Simulation summary

Task: estimate the HISS result for a CaNi₂In₂(100) slab (I4/mmm) (6.5 Å slab).
Answer: density of states within about 0.2 eV of the Fermi level 0.336 states/eV per atom

Task: estimate the PBE0 result for ZrP₂S₆ (P4₂/m).
Answer: calculated widest gap near the Fermi level 3.297 eV and calculated gap between filled and empty levels 3.297 eV

Task: estimate the DFT-HSE06 result for the (10-10) surface of Ca3IrIn3Ge2 (P-62m) (12.6 Å film) (remark: doubtful: it includes the strain energy of another functional's geometry).
Answer: surface energy 0.91 J/m²

Q: What does r2SCAN+SOC give for Ge_{Si} in Ca₂Pd₃Si (R3̄m) (25% Ge doping)?
A: The density of states within about 0.4 eV of the Fermi level is 0.344 states/eV per atom.

Task: estimate the GAM result for Y₆NiSn₂ (P6̄2m).
Answer: density of states within about 0.4 eV of the Fermi level 1.229 states/eV per atom

Task: estimate the DFT-r2SCAN result for neutral Va_{S} (next to 1 Hf and 2 V) in a sheet of Hf₂VS₄Te₂ (27 atoms/cell).
Answer: height between the outermost atoms 3.918 Å, mean outward shift of the defect site's first shell of neighbours 0.429 Å and largest shift of a host atom 0.566 Å

Q: What does DFT-PBEsol give for a B19 VPt(001) slab (Pmma) (4.7 Å slab)?
A: The surface energy is 2.26 J/m².

Task: estimate the DFT-r2SCAN result for Ge substituting for As in InAl2P2As (P63mc) (1 in 8) (remark: doubtful: the moment doesn't fit the electron count, so bands are partly filled on this k-mesh).
Answer: net spin moment of the cell 0.556 μB and largest spin moment on one atom 0.122 μB

Q: What does DFT-PBEsol give for Ta₂Mn₃Si (P6₃/mmc)?
A: The net magnetic moment is 0.46 μB per atom.

Q: What does DFT-HSE06 give for Y_{Ti} in titanium(IV) oxide-II (1 of 8 replaced)?
A: The substitution energy is 2.28 eV.

Task: estimate the DFT-r2SCAN result for Zr_{Hf} in Hf₂V₃Fe (R3̄m) (1 of 8 replaced).
Answer: lattice constant a 5.171 Å, lattice constant c 12.00 Å, mean distance from the doped site to its 16 nearest neighbours 3.022 Å and change in volume per atom 0.298 %

Task: estimate the DFT-r2SCAN result for Co_{Ge} in perovskite zinc metagermanate (Pnma) (1 of 8 replaced).
Answer: lattice constant a 5.080 Å, lattice constant b 7.330 Å and lattice constant c 5.002 Å